First-principles data

According to GFN1-xTB (tight binding), tetragonal ordered AlP$_{0.25}$As$_{0.75}$ (#115) has an elastic tensor component C$_{44}$ of 40.31 GPa, a Voigt-Reuss-Hill Poisson ratio ν$_{VRH}$ of 0.309, a calculated Vickers hardness (empirical relation) of 4.555 GPa, a polycrystalline longitudinal sound velocity of 5.580 km/s, a polycrystalline transverse sound velocity of 2.935 km/s and a Debye temperature from elastic constants of 351.1 K. According to DFT-PBEsol, trigonal HgSe$_2$Te$_2$Zn$_3$ (#156) has an elastic tensor component C$_{44}$ of 17.15 GPa, a Voigt-Reuss-Hill Poisson ratio ν$_{VRH}$ of 0.328, a polycrystalline longitudinal sound velocity of 3.526 km/s, a polycrystalline transverse sound velocity of 1.784 km/s and a Debye temperature from elastic constants of 199.3 K. At the PET-MAD-S 1.6 (machine-learned potential) level, rhombohedral CaPbSe$_2$ (#166) shows an elastic tensor component C$_{44}$ of 40.93 GPa, a Voigt-Reuss-Hill Poisson ratio ν$_{VRH}$ of 0.242, a polycrystalline longitudinal sound velocity of 3.876 km/s, a polycrystalline transverse sound velocity of 2.260 km/s and a Debye temperature from elastic constants of 245.7 K. According to PET-OMat-S (machine-learned potential), rhombohedral CaS$_2$Y (#166) has an elastic tensor component C$_{44}$ of 60.33 GPa, a Voigt-Reuss-Hill Poisson ratio ν$_{VRH}$ of 0.237, a polycrystalline longitudinal sound velocity of 6.017 km/s, a polycrystalline transverse sound velocity of 3.535 km/s and a Debye temperature from elastic constants of 416.4 K.